With NEVPT2, we obtain for Mg₂ZnO₃ (space group P3̄m1) (ion: Ni2+, site: Zn) a Ni²⁺ ³A_2 → ³T_2 transition energy of 1.13 eV, a Ni²⁺ ³T_1(F) absorption band energy of 1.90 eV and an E(³T_1(P)) of Ni²⁺ of 3.45 eV.